Calculated properties

gaseous TaF4(NiPr2), name: (diisopropylamido)tetrafluorotantalum / ωB97X-D3(BJ) / shortest Ta-F distance (center to ligand): 1.885 Å / longest Ta-F distance (center to ligand): 1.895 Å / Ta-N distance: 1.914 Å / smallest F-Ta-F angle: 85 degrees / largest F-Ta-F angle: 159 degrees / smallest F-Ta-N angle: 100 degrees
gas-phase proton-transfer reaction BCl₂F + HF → BClF₂ + HCl / PW6B95-D3(BJ)//ωB97X-D3(BJ) / reaction enthalpy at 298 K: -65.6 kJ/mol
a-InGaZnO₄ functionalized with OH at 6.9 groups/nm², C atom (in C6H16HfN2; bonded to 3 H and C; 0.6 Å below the adsorbate-free surface's top heavy atom) of the adsorbed product of the step O-H* + O-Hf(NEtMe)3* → (O)2Hf(NEtMe)2* + HNEtMe (earlier: Hf(NEtMe)4 binds at O-H and loses NEtMe as HNEtMe), coverage 0.86 per nm² / r2SCAN+rVV10 (remark: one small patch, and a learned potential made the glass; the surface is metastable, as it has a lower form; the product may have lower forms) / shortest bond length C-H: 1.09 Å / longest bond length C-H: 1.10 Å / bond length C-C: 1.52 Å
reaction Mo(PhEt)2* → Mo(cyclo[C(CHCH3)CHCHCHCHCH])(PhEt)* + H* on Mo(321) precovered with 5.4 CO per nm², 1.67 nm² cell, PhEt: ethylbenzene / harmonic transition-state theory on rev-vdW-DF2 (remark: this method missed its lab check on clean surfaces' barriers; an adsorbate's ring lies on the surface, and has nearly left its metal; the barrier may be too low, as DFT didn't follow the whole path; may be too fast, as any rise to the separated fragments isn't counted) / log10 of the forward rate constant in s⁻¹ (200 °C): 5.4 / log10 of the forward rate constant in s⁻¹ (300 °C): 6.6 / log10 of the forward rate constant in s⁻¹ (400 °C): 7.4
Pt₂Al₃ in P3̄m1, No. 164, isolated [0001] wire in vacuum, 0.44 nm in diameter,, 5 atoms per repeat, as Al3Pt2 / DFT-r2SCAN / mean change in bond length on relaxing from the ideal cut: -3.4 % / largest distance between nuclei across the wire: 2.4 Å
tungsten (W) in Pm3̄n, No. 223, vacancy-mediated migration of Sb, on W's site, paired with a vacancy of W / DFT-r2SCAN (remark: this method missed its lab check on differences between solutes) / activation energy of diffusion with equilibrium vacancies: 6.28 eV / activation energy of diffusion at a fixed vacancy concentration: 2.52 eV
the aqueous cleavage of the In-O bond of In(OH)2(H2O)-OSi(OH)3 (a cluster model of a silicate of In) by HCl, 3 further explicit waters, etchant at 1 mol/L, its parts already together, a path on which the metal first binds the new group / B3LYP-D4/C-PCM (remark: this method missed its lab check; the metal has fewer neighbors than in many solids, so may react far more easily than its film; the metal may hold too few waters; ωB97M-V's barriers on metals are below measured ones; forms with a further bridge, which can be much lower, were left out) / Gibbs energy rise at 25 °C (between the two points that set ωB97M-V's barrier): 24.1 kJ/mol
ordered In₀.₂₅Al₀.₇₅As in P4̄3m, No. 215, point defect C_In, an ordered alloy / DFT-r2SCAN / distance from the C atom to its nearest neighbour, As (charge +1): 2.11 Å / displacement of the C atom from the lattice site (charge +1): 0.03 Å / distance from the C atom to its nearest neighbour, As (charge 0): 2.17 Å / displacement of the C atom from the lattice site (charge 0): 0.02 Å / distance from the C atom to its nearest neighbour, As (charge -1): 2.24 Å / displacement of the C atom from the lattice site (charge -1): 0.01 Å
amorphous HfOF2, reaction Hf* + F* + HI(g) → HfI* + HF(g) at a top Hf atom (originally bonded to 6 F), 1.39 nm² cell / r2SCAN+rVV10 (remark: not checked against measurements; one site of one small amorphous model) / reaction energy of the ligand's uptake: 0.43 eV
a single Ag adatom on Si(111), with one Cl on each top Si atom / r2SCAN+rVV10 (remark: this method missed its lab check on metal adatoms) / adsorption energy from the free atom (negative if bound): -1.087 eV
α-alumina, point defect Taᵢ, net spin 2 μB at charge -1 and 1 μB at charge -2, in a metastable form at charge -1 / DD-r2SCAN + one-dimensional multiphonon theory with HSE06 coupling (remark: one charge is never the lowest (negative U); such values missed their lab check badly, and real capture can be far faster) / direct multiphonon capture cross-section at 300 K (electron capture at charge -1): 9.4e-23 cm²
aluminum nitride (AlN) in P6₃mc, No. 186, ordered alloy with O substituting for 1 of 8 N atoms, wurtzite structure, neutral Al8N7O cell of symmetry P1, in tension along [0001], other stresses relaxed / DFT-r2SCAN (remark: the cell distorts with no load, and only one orientation of that was followed; a metastable form, as the cell has a lower one with no load) / magnetic moment (per 16-atom cell, at 0% tensile strain): 0.98 μB / magnetic moment (per 16-atom cell, at 1% tensile strain): 0.98 μB / magnetic moment (per 16-atom cell, at 2.5% tensile strain): 0.97 μB / magnetic moment (per 16-atom cell, at 5% tensile strain): 0.96 μB / magnetic moment (per 16-atom cell, at 7.5% tensile strain): 0.95 μB / magnetic moment (per 16-atom cell, at 10% tensile strain): 0.93 μB
cobalt (Co) in Fm3̄m, No. 225, isolated [110] wire in vacuum, 0.87 nm in diameter,, 14 atoms per repeat / r2SCAN on rescaled PBEsol geometries (remark: a lower magnetic state may have been missed) / density of states at the Fermi level: 0.755 states/(eV atom)
unmodified MgO (100) surface, ordered monolayer of the sulfonic acid C6H6O3S (R-SO3H → RSO3* + H*, R = phenyl, H* on a surface anion), 3.25 molecules per nm², 2 per cell / rev-vdW-DF2 (remark: this kind of calculation missed its lab check; such changes were mostly too negative) / change in work function on coating (the step in the vacuum level, with no band bending): -0.52 eV
the gas-phase ion-pair formation e⁻ + Ti(NH2)(NMe2)2 → Ti(NH2)(NMe2)⁻ + NMe2⁺ (rearranged) + e⁻ / PBE0-D3(BJ)//ωB97X-D3(BJ) (remark: not checked against measurements) / thermochemical threshold energy at 0 K: 9.06 eV
gas-phase proton-transfer reaction SiH(CH₃)₃ + PH₃ → CH₃SiH(CH₃)PH₂ + CH₄ / r2SCAN-D4//ωB97X-D3(BJ) (remark: the same calculation in ωB97M-V missed its lab check on activation energies) / activation enthalpy at 298 K (from separated reactants, singlet path): 253.7 kJ/mol
4H-silicon carbide, Cl_C–Sc_Si center, 4H polytype, charge -1, C1 symmetry, atom: the defect's Cl, with 3 Si and 1 Sc as neighbours / RPBE at r2SCAN's lattice / single-atom (Einstein) wavenumber (stiffest axis, with all other atoms held): 348 cm-1
gaseous Mo(N(CH3)2)3I / ωB97M-V//ωB97X-D3(BJ) / energy of the triplet relative to the singlet: 15.3 kJ/mol
atom of titanium in place of silicon at the coincidence boundary between Si-terminated (111) CoSi₂ and N-terminated (0001) TaN of the WC structure type, one solute atom per 0.86 nm², matched at 7:12 surface cells, rotated by 10.9°, TaN strained by -2.2% and -2.2% / DFT-r2SCAN (remark: this method missed its lab check; an idealized interface, with no sites tried inside the TaN; a lower structure may exist; the clean interface may be only metastable; the conductor would break within itself first; the fracture surfaces are metastable) / Rice-Wang change in the work of separation per solute atom (negative if embrittling) (solute on the TaN fracture surface): -0.77 eV / change in the work of separation per area (solute on the TaN fracture surface): -0.14 J/m²
a-InGaO (In:Ga = 1:1), O atom (bonded to 1 In and 2 Ga; to 1 In and 3 Ga without the defect; 3.75 Å from the defect) at an O vacancy holding two H (charge +2; as one H on metal and a hydroxyl; the missing O was bonded to 3 In and 1 Ga; nearest metals In at 2.0 Å, In at 2.2 Å, Ga at 2.4 Å, In at 2.8 Å and In at 3.8 Å) / DFT-r2SCAN (remark: not checked against measurements; a learned potential made the glass; without the cell's charged background, about 0.2 eV higher per unit of positive charge; with the core hole its sign may differ) / initial-state O 1s binding-energy shift (relative to its element's mean in the defect-free film): -0.07 eV / initial-state O 1s binding-energy shift (relative to the same atom without the defect): 0.18 eV
gaseous GaMe2(tBu), name: (tert-butyl)dimethylgallium / CCSD(T)//ωB97X-D3(BJ) (remark: not checked against measurements; the ion is at best metastable) / adiabatic electron affinity: 0.09 eV / anion vertical detachment energy: 0.82 eV
B3-type GaN with cation-site occupancies of 25% Be and 25% Zr, stress-free, one quasi-random Ga24Be12Zr12N48 cell / DFT-PBEsol (remark: not checked against measurements) / energy relative to the wurtzite phase: 78.1 meV per formula unit
a-InGaO (In:Ga = 1:2), O atom (bonded to 1 In and 2 Ga at 1.87 to 2.18 Å), defect-free, quenched sample 7 / HSE06 on r2SCAN geometries (remark: such values missed their lab check; a learned potential made the glass) / quadrupole coupling C_Q of ¹⁷O: 6.19 MHz
bare Si0.5Ge0.5(100), with buckled dimers (p(2×2)), C atom (bonded to F and 2 C; one of 2 alike) of intact adsorbed hexafluorobutadiene, coverage 0.82 per nm² / PBEsol ΔSCF on r2SCAN+rVV10 geometries (remark: not checked against measurements; one random arrangement of the alloy; less sure, as electrons probably drifted into a level that the hole pulls down) / core-level C 1s binding-energy shift (relative to C bonded to 2 C and F in gaseous C4F6): -2.25 eV